First-principles data

We ran r2SCAN meta-GGA on an O atom (neighbours Ga at 1.84 Å (which has 4 O), Ga at 1.86 Å (4 O), Zn at 2.06 Å (4 O); 3.56 Å from the defect) at an O vacancy holding one H (charge -1; as H on metal; the missing O was bonded to 2 In, 1 Ga and 1 Zn; nearest metals Ga at 1.8 Å, Zn at 1.9 Å, In at 2.3 Å, In at 3.5 Å and In at 3.6 Å) in a-InGaZnO₄ (cooling rate 270 K/ps) (remark: such values missed their lab check; a learned potential made the glass; metals trap two of the electrons, and in HSE06 such forms are almost never as stable as charge +1; includes a lasting rearrangement of the glass) and found that its NQCC C_Q for ¹⁷O is 4.20 MHz and its quadrupolar asymmetry is 0.57.